{"formula": "anatase titanium(IV) oxide", "sg": "I41/amd, No. 141", "case": "at 3 GPa", "xc": "PBEsol", "lattice constant a [Å]": 3.765, "lattice constant c [Å]": 9.450, "density [g/cm³]": 3.960, "mean distance to the nearest neighbour [Å]": 1.922, "shortest distance from O to its first shell of neighbours [Å]": 1.922, "longest distance from O to its first shell of neighbours [Å]": 1.975, "experimental value": "TiO2 (anatase, I41/amd) at ambient pressure: a = 3.785, c = 9.513 Å (powder, diffraction database), density = 3.9 g/cm³ (specific gravity)"}